Computed values

Al₂O₁₅Ti₇ (No. 12), (001) surface plane, top layer half a plane of O, then 2 O
functional: r2SCAN
mean in-plane tensile surface stress: 0.4 N/m

SbAs3Se6 (P21/m), (10-2) surface, ending in Se over Sb
functional: r2SCAN+rVV10
mean in-plane tensile surface stress: 0.2 N/m

YCu2Si2 (I4/mmm), (001) surface, ending in half a plane of Y over Si
functional: r2SCAN
mean in-plane tensile surface stress: 0.7 N/m

Hg₇K₂ (No. 164), (0001) surface plane, top layer half a plane of Hg, then K
functional: r2SCAN
mean in-plane tensile surface stress: 0.3 N/m